First-principles data

## pristine ruthenium (0001) substrate, O atom (bonded to C and Hf) of intact adsorbed Hf(OMe)4, coverage 0.99 per nm²
PBEsol ΔSCF on r2SCAN+rVV10 geometries results
remark: not checked against measurements; the hole is probably overscreened in this small cell
core-level O 1s binding-energy shift (relative to O bonded to C and Hf in gaseous Hf(OMe)4, after adding the adsorbate-free surface's work function): -0.43 eV

## amorphous In-Ga oxide (In:Ga = 3:1), O atom (neighbours Ga at 1.92 Å (which has 4 O), In at 2.15 Å (5 O), In at 2.22 Å (6 O), In at 2.23 Å (6 O); 2.71 Å from the defect) at an O vacancy holding one H (charge +1; as H on metal; the missing O was bonded to 2 In and 2 Ga; nearest metals Ga at 2.0 Å, In at 2.1 Å, Ga at 2.3 Å, In at 2.7 Å and Ga at 3.3 Å)
r2SCAN ΔSCF results
remark: not checked against measurements; a learned potential made the glass; without the cell's charged background, about 0.2 eV higher per unit of positive charge
O 1s core-level binding energy shift relative to the O average in the defect-free film: 0.42 eV